At the PBEsol ΔSCF on r²SCAN+rVV10 geometries level, a surface Al atom (bonded to 5 O, and to O of the adsorbate; 1.9 Å below the adsorbate-free surface's top heavy atom) beside intact adsorbed acetic acid on a-Al2O3 (7.2 OH/nm²) (surface coverage 0.90 nm⁻²) (remark: one small patch, and a learned potential made the glass; the surface is metastable, as it has a lower form) shows an Al 2p3/2 relative binding energy (substrate line set to zero) of 0.67 eV.